We ran r²SCAN on monoclinic As2Fe5Te2 (C2/m, no. 12) and found that its shear modulus is 31 GPa and its Young's modulus is 79 GPa.

When a (10-10)-oriented surface of nickeline (nickel monoarsenide) (NM calculation) is calculated with PBEsol, the surface energy is 1.0 J/m2.

We ran PBEsol on tetragonal BaIrSi (P4/nmm, no. 129) (remark: the magnetic order is undecided) and found that its largest atomic moment is 0.03 μB, its magnetisation is 0.03 T and its size of the spin polarisation at Fermi level is 32 %.

When α-LiAlO2 (R-3m) is calculated with an optimally tuned hybrid (PBE-based), the calculated excess of the least direct gap over the band gap, by the optimally tuned hybrid is 0.10 eV, the tuned share of exact exchange at short range is 35.6 % and the spread of the Wannier function that it's tuned on is 0.85 Å².

We ran r²SCAN on hexagonal Au2KLaSb2 (P63/mmc, no. 194) and found that its formation energy is -0.9 eV/atom.

When triclinic Ga8O27STi8 (P1, no. 1) is calculated with HSE06, the magnetic moment is 0.0 μB/atom.

We ran r²SCAN on cubic OsRe7 (Fm-3m, no. 225) and found that its density is 21.17 g/cm³, its energy above competing phases is 87 meV/atom, its cohesive energy is 7.42 eV/atom and its states at Fermi level is 0.80 per eV per atom.

When rhombohedral AlAs3Ga3Sb (R3m, no. 160) is calculated with HSE06, the calculated band gap is 1.0 eV.

When cubic Al3N4Sc (Pm-3m, no. 221) is calculated with HSE06, the magnetic moment is 0.0 μB/atom.

We ran r2SCANh on triclinic B15Cu16PSe31Si (P1, no. 1) and found that its calculated band gap is 2.1 eV.

We ran HSE06 on cubic B2N8Zn9 (P213, no. 198) and found that its calculated band gap is 1.7 eV.

When a (110)-oriented surface of cubic Cd3S4Zn (P-43m, no. 215) is calculated with r²SCAN, the surface energy is 0.5 J/m2.